Computed values

HfZr3O8 (space group Amm2, orthorhombic), neutral oxygen vacancy (V_O) (site 4 of 6), 24-atom host supercell, chemical potentials taken from the elemental phases by SevenNet-0 (machine-learned potential) → formation enthalpy 6.05 eV
boric oxide (space group R-3c, rhombohedral), nanosheet, number of layers: 2 by rev-vdW-DF2 → directional harmonic mean hole mass ⟨1/m_h*⟩⁻¹ 1.268 m₀